With DFT-PBEsol, we obtain for the (001) Cu4Ni3 surface in C2/m (15.6-Å-thick slab) an average DOS within approximately ±0.2 eV of the Fermi level of 1.012 states/eV per atom, an electron spin polarization in an energy window around EF of -28.33 % and a maximum local spin moment of 0.354 μ_B.

Calculations on a neutral platinum-site vacancy (8-fold site) in Pt3HfY2Si4 in P-4m2 (30-atom supercell) with DFT-r2SCAN yield an avg. 1NN radial relaxation around the defect (+ outward, − inward) of 0.004 Å and a maximum displacement of a host atom from its unrelaxed position of 0.105 Å.

With DFT (LDA), we obtain for Ti4C3Bi in P63/mmc an average DOS within approximately ±0.4 eV of the Fermi level of 0.494 states/eV per atom.

With r²SCAN+SOC, we obtain for Hf3Ti4C7 in R-3m (remark: doubtful: it includes the strain energy of another functional's geometry) an enthalpy of formation of -1.04 eV per atom.

With DFT-r2SCAN, we obtain for the (101) surface of Sc3RhAu2 in P4/mmm (9.4 Å film) (remark: doubtful) an average DOS within approximately ±0.2 eV of the Fermi level of 0.780 states/eV per atom.

Calculations on InPtCuCe2 in Pmc21 with DFT-HSE06 yield a calculated VBM–CBM gap of 0.00 eV.

With DFT-PBEsol, we obtain for Ag3Y3Cd4Mg2 in Imm2 a bulk modulus of 70 GPa.

Calculations on a neutral interstitial oxygen atom in GaRhZr4 in I422 (24-atom supercell) with rev-vdW-DF2 yield an average DOS within approximately ±0.4 eV of the Fermi level of 1.050 states/eV per atom.

With r²SCAN+rVV10, we obtain for a substitutional silver impurity at the iridium site (next to 2 Fe, 8 Ir and 2 Pt) in PtIr6Fe in P4/mmm (1 out of 24) an average DOS within approximately ±0.4 eV of the Fermi level of 0.998 states/eV per atom, an electron spin polarization in an energy window around EF of 14.63 %, a net μ_spin per cell of 12.64 μ_B and a maximum local spin moment of 3.272 μ_B.

With DFT-PBEsol, we obtain for BiCuO3 in P21/c (remark: doubtful) a CBM effective mass of 1.51 m_e.

With DFT-HSE06, we obtain for MgIn2AlSn2 in Ibam a calculated VBM–CBM gap of 0.00 eV.

With DFT-r2SCAN, we obtain for a neutral Hf vacancy in Hf2NbAl in P4/mmm (32-atom cell, from the pure elements) a formation energy of 2.66 eV.

Calculations on a substitutional lead impurity at the aluminum site in AlGaMg6 in P4/mmm (1 out of 4) with DFT-PBEsol yield an energy of substitution of -0.34 eV.

With DFT-HSE06, we obtain for Zn substituting for Mg in Mg3Al2Se6 in R3 (1 in 9) a calculated largest gap near EF of 3.124 eV and a calculated energy gap between occupied and unoccupied states of 3.124 eV.

With DFT-HSE06, we obtain for a (10-10) film of Mn3Cu4Ge2 (about 12 Å thick (on the ordered crystal's own axes)) an average DOS within approximately ±0.2 eV of the Fermi level of 0.304 states/eV per atom, an electron spin polarization in an energy window around EF of -16.84 % and a maximum local spin moment of 4.198 μ_B.

Calculations on a neutral strontium-site vacancy (11-fold site) in BaSi2-type SrGe2 (germanium-rich, 24 atoms/cell) with r²SCAN+D3(BJ)-ATM yield a formation energy of 2.60 eV.